Simulation summary

| Crystal | Space group | Case | Theory | Calculated E_gap [eV] |
|---|---|---|---|---|
| TaHf2S4Se2 | Cm | - | optB88-vdW | 0.00 |
| Au3VSe4 | P-43m | - | PBEsol | 0.52 |
| double perovskite LiLa2NbO6 | - | (010) surface plane, film 11.5 angstroms in thickness | PBEsol | 3.09 |
| Br1 Po1 Sb1 | No. 156 | 2D sheet, 1-layer | HISS+SOC | 1.12 |